Computed values

CCSD(T)//ωB97X-D3(BJ) predicts that the gas-phase ion-pair formation e⁻ + RuO(OH)2 → Ru(OH)2⁺ + O⁻ + e⁻ (remark: not checked against measurements; some of this molecule's thresholds have a large triples correction; a ground state's spin is unsure) has a thermochemical threshold energy at 0 K of 12.05 eV.